Computed values

* otherwise H-covered Si(110), reaction SiH2Cl2(g) → SiH2Cl* + Cl* (dissociative adsorption) at two top atoms that surface each other across a trough (bare Si and bare Si), 1.25 nm² cell: HSE06-D3(BJ)//r2SCAN+rVV10 (remark: r2SCAN+rVV10 missed its lab check on barriers; a lower path may exist) ΔE‡ (from the adsorbed state) 0.35 eV, ΔETS with reactants at infinite separation as reference -0.09 eV, activation energy of the reverse reaction 2.46 eV, Ea,overall (largest energy increase from any state to a later one) 0.35 eV
* amorphous SiO2 with a surface OH concentration of 4.1 × 10¹⁴ cm⁻², etch step (*O)2SiF2 + HF(g) + HF(g) → (*O)SiF3 + *OH + HF(g) (HF breaking the Si-O back bond, with a second HF as the proton's relay), bonded neighbors of one Si in the initial state: F (1.58 Å), F (1.58 Å), O (1.59 Å), O (1.61 Å), lateral cell area 1.45 nm²: HSE06-D3(BJ)//r2SCAN+rVV10 (remark: r2SCAN+rVV10 missed its lab check on barriers; one patch of a glass that a learned potential made; one site of one small amorphous model; the reference surface relaxed to a lower form; the surface is metastable, as it has a lower form) barrier height measured from the adsorbed state 0.98 eV, saddle-point energy relative to the separated reactants -0.08 eV, reverse barrier from the adsorbed products 0.84 eV